DFT results

MgGa(CN2)2(OH) in P1
functional: r²SCANh, of the electrons alone, at long wavelengths
linear birefringence: 0.387
RI: 1.716

cubic BeZn3Se4 in P-43m
functional: B3LYP, of the electrons alone, at long wavelengths
linear birefringence: 0.000
RI: 2.445

trigonal NbTiNdO6 in P3
functional: r²SCANh, of the electrons alone, at long wavelengths
linear birefringence: 0.239
RI: 2.103

trigonal Si31C33 in P3m1
functional: r²SCAN, of the electrons alone, at long wavelengths
linear birefringence: 0.027
RI: 2.578

monoclinic InTl3Sb2Te2Se4 in C2/m
functional: r²SCAN, of the electrons alone, at long wavelengths
linear birefringence: 0.179
RI: 4.147

rhombohedral CaGe3Se4 in R3
functional: B3LYP, of the electrons alone, at long wavelengths
linear birefringence: 0.126
RI: 2.893

trigonal ScHgCsSe3 in P3m1
functional: HSEsol, of the electrons alone, at long wavelengths
linear birefringence: 0.139
RI: 2.528

rhombohedral TiGeO3 in R-3
functional: r²SCANh, of the electrons alone, at long wavelengths
linear birefringence: 0.329
RI: 2.213

Li2Ti3Pd2AuIn3 in I-4m2
functional: HSEsol, of the electrons alone, at long wavelengths
linear birefringence: 0.026
RI: 4.681

orthorhombic Ti2PbCaO6 in Pmn21
functional: r²SCANh, of the electrons alone, at long wavelengths
linear birefringence: 0.063
RI: 2.427

ScTaO4 in C2/m
functional: r²SCAN0, of the electrons alone, at long wavelengths
linear birefringence: 0.068
RI: 1.904

cubic Pd3Zr3Sb4 in I-43d
functional: r²SCAN, of the electrons alone, at long wavelengths
linear birefringence: 0.000
RI: 5.407

monoclinic WMgYLiN4 in Pc
functional: r²SCAN, of the electrons alone, at long wavelengths
linear birefringence: 0.105
RI: 2.260

AuSi2P3 in Cmc21
functional: HSEsol, of the electrons alone, at long wavelengths
linear birefringence: 0.117
RI: 3.593

monoclinic Zn2I5Cl in P21/m
functional: r²SCANh, of the electrons alone, at long wavelengths
linear birefringence: 0.199
RI: 1.962

rhombohedral TiCaO3 in R3c
functional: r²SCAN, of the electrons alone, at long wavelengths
linear birefringence: 0.088
RI: 2.286
lab value: TiCaO3 (perovskite, Pnma): size of the birefringence = 0.017 (at 589 nm), refractive index = 2.34 (natural mineral)